Compound  Space group  Theory  Result  experimental value
BaGe2  No. 65  r²SCAN  volumetric mass density 5.52 g/cc; E_coh 3.83 eV per atom; total density of states (TDOS) at EF 0.353 per eV per atom  BaGe2 (orthorhombic BaSi2 type, Pnma): density = 5.14 g/cm³
Gd2SnI2  No. 164  r²SCAN+rVV10  net spin moment 0.0 μB per atom  -